{"formula": "SrAuSi", "sg": "Pmma", "xc": "PBEsol", "lowest zone-center optical phonon frequency (negative if imaginary) [cm-1]": 48.85, "electron-phonon interaction constant lambda": 0.328, "electronic mean free path ℓ at 300 K [nm]": 9.728}